Simulation summary

We ran r2SCAN+U on NaCoHP₂O₇ in P1 and found that its theoretical min. direct gap is 3.84 eV.
When SrFe(AsO₄)₂ in C2/m is calculated with r2SCAN+U, the theoretical min. direct gap is 0.63 eV.
We ran DFT (r2SCAN) on NaU3O5S3 in P-62m and found that its theoretical min. direct gap is 0.80 eV and its theoretical band gap with SOC is 0.37 eV.
When InV(PO₄)₂ in C2/m is calculated with hybrid DFT (HSE06), the theoretical min. direct gap is 3.46 eV.